Calculated properties

Crystal; Symmetry; System; Theory; Remark; Result
TMS-functionalized SiO₂(101) (α-cristobalite, 2.4 OTMS and 2.4 OH per nm²); -; band of the symmetric C-H stretch of CH3 bonded to Si (3 modes per cell) at the reacting site before the step O-H* + HfCl4 → O-HfCl3* + HCl, 1.6 nm² supercell; rev-vdW-DF2; "such values missed their lab check in r2SCAN+rVV10; one of several forms of this termination"; harmonic wavenumber (intensity-weighted mean) 2937 cm-1
shorted capacitor of polar (Pca21) Hf0.5Zr0.5O2 (001) on Ti-ended TiN(111) and under Al(111); -; 8 cation planes thick, ordered alloy, rock-salt TiN and fcc Al strained to fit the film, abrupt single-domain model, polarization counted from cubic fluorite, polarized away from the top interface, planes counted from the interface that the polarization points away from; r²SCAN+rVV10; "not checked against measurements; the top electrode is strained by up to 6.9%; an electrode reconstructed; the film became distorted at an interface"; "out-of-plane polar cation-anion offset in cation plane 2 0.24 Å; out-of-plane polar cation-anion offset in cation plane 3 0.25 Å; out-of-plane polar cation-anion offset in cation plane 4 0.25 Å; out-of-plane polar cation-anion offset in cation plane 5 0.25 Å; out-of-plane polar cation-anion offset in cation plane 6 0.24 Å; out-of-plane polar cation-anion offset in cation plane 7 0.16 Å"
aqueous conversion of [PbBr(H2O)4]⁺ (square pyramidal, singlet) to [PbBr(H2O)3]⁺ (seesaw, singlet); -; atom balance closed with H2O(liq); ωB97M-V/SMD//B3LYP-D4 with 12 explicit outer waters and a learned potential's vibrations; "not checked against measurements; unsure by about 10 kJ/mol"; standard Gibbs energy change at 25 °C 10.0 kJ/mol
gas-phase ligand exchange between MoO₂Br₂ and SiCl(CH₃)₃ to form MoO₂BrCl and SiBr(CH₃)₃; -; -; r²SCAN-D4//ωB97X-D3(BJ); not checked against measurements; activation enthalpy at 298 K (from separated reactants, singlet path) 108.0 kJ/mol
amorphous In-Ga mixed oxide with a molar In-to-Ga ratio of 1:5; -; "O atom (bonded to 2 In and 1 Ga; to 2 In and 2 Ga without the defect; 2.38 Å from the defect) at an O vacancy holding one H (charge +1; as H on metal; the missing O was bonded to 3 Ga; nearest metals Ga at 2.0 Å, Ga at 2.1 Å, Ga at 2.2 Å, In at 3.5 Å and In at 3.7 Å)"; HSE06 on r²SCAN geometries; "such values missed their lab check; a learned potential made the glass"; quadrupole coupling C_Q of ¹⁷O -5.62 MHz
amorphous phase of In-Ga-Zn-O with 2:1:2 cation stoichiometry; -; "Zn atom (bonded to 4 O; 3.59 Å from the defect) at an O vacancy with one H 2.9 Å away (charge -1; as H on metal; the missing O was bonded to 2 Ga and 1 Zn; the metals nearest to the vacant site are In at 2.1 Å, In at 2.1 Å, Zn at 2.2 Å, Zn at 3.3 Å and Ga at 3.4 Å)"; HSE06 on r²SCAN geometries; "such values missed their lab check; a learned potential made the glass; it may ionize in a larger cell; metals trap two of the electrons, and in HSE06 such forms are almost never as stable as charge +1; includes a lasting rearrangement of the glass"; quadrupole coupling C_Q of ⁶⁷Zn 16.3 MHz
MoN; Pnma; iron diffusing by the vacancy mechanism, Mo-site substitution plus Mo vacancy, b < c < a cell convention; DFT-r2SCAN; -; "Bader charge of Fe (in the lowest state) 1.26 e; magnetic moment of Fe (in the lowest state) 3.31 μB; relaxation volume (in the lowest state) -6.1 Å³; shortest Fe-N distance (in the lowest state) 2.07 Å; shortest Fe-Mo distance (in the lowest state) 2.61 Å"
clean GaN(10-10) slab; -; "surface Ga atom (bonded to 3 N, and to O of the adsorbate; 0.1 Å below the adsorbate-free surface's top heavy atom) beside intact adsorbed MeOH, coverage = 1.01/nm2"; HSE06 ΔSCF on r²SCAN+rVV10 geometries; "its lab check passed, but had no case like this; its calibration, in a metal, may not carry over; at best metastable, as a reacted form is lower"; core-level Ga 2p3/2 binding energy (from the vacuum level of the adsorbate-free surface, calibrated to one measured line) 1122.07 eV
pre-reaction complex of the gas-phase insertion SiHCl₃ + GeH₂ → GeH₂ClSiHCl₂; -; S = 0; ωB97X-D3(BJ); -; "Si-Cl distance (bond that the reaction breaks) 2.06 Å; Si-Cl Mayer bond order (bond that the reaction breaks) 1.05; Si-Ge distance (bond that the reaction forms) 3.58 Å; Si-Ge Mayer bond order (bond that the reaction forms) 0.06; Ge-Cl distance (bond that the reaction forms) 2.69 Å; Ge-Cl Mayer bond order (bond that the reaction forms) 0.26"
interstitial O near the interface of amorphous HfO2 on amorphous InGa3Zn2O8; -; 4.1 Å into the amorphous HfO2 from interface 2, bonded to 2 Hf + 1 O at charge 0, bonded to 5 Hf at charge -2; DFT-HSE06; "one site in one model; not converged with the cell's size; its depth differs with its charge; this method missed its lab check; includes rebonding"; mass-weighted displacement ΔQ between the charge states (0/-2) 13.5 amu^½ Å
GaN(1-100) with an overlayer of SiO₂; -; "N vacancy (charge +1; 4.4 Å into the GaN from the interface; nearest its centre are Ga at 1.9 Å, Ga at 2.0 Å and Ga at 2.0 Å) in a stack"; PBEsol on HSE06 geometries; "atoms' shifts narrowly missed their lab check; one small model of the interface"; "initial-state Ga 2p binding-energy shift caused by the defect (one atom 1.9 Å from the defect's centre) 0.97 eV; initial-state Ga 2p binding-energy shift caused by the defect (mean over 3 atoms 2.0 Å from the defect's centre) 1.00 eV; initial-state N 1s binding-energy shift caused by the defect (mean over 3 atoms 3.1 Å from the defect's centre) 0.56 eV; initial-state N 1s binding-energy shift caused by the defect (mean over 7 atoms 3.2 Å from the defect's centre, the lower in value of 2 sorts there) 0.54 eV; initial-state N 1s binding-energy shift caused by the defect (mean over 2 atoms 3.2 Å from the defect's centre, the higher in value of 2 sorts there) 0.57 eV; initial-state Ga 2p binding-energy shift caused by the defect (one atom 3.2 Å from the defect's centre) 0.39 eV"
h-BN; P6₃/mmc; complex formed by beryllium replacing boron and a missing nitrogen atom, at the measured lattice, charge +1, spin 1/2, about Cs symmetry, nucleus: N with 3 B at 1.38 to 1.48 Å, 1.38 Å from the atom with the most spin, mean of 2 alike, the lower in isotropic coupling's size of 2 such; DD-PBE0 on HSE06 geometries; this charge is never the stable one; "isotropic ¹⁴N hyperfine coupling a 4.53 MHz; axial ¹⁴N hyperfine coupling b (A∥ = a + 2b) 1.66 MHz; quadrupole coupling eQVzz/h of ¹⁴N 0.69 MHz; net spin on the atom (in its Voronoi cell) 0.015 electrons"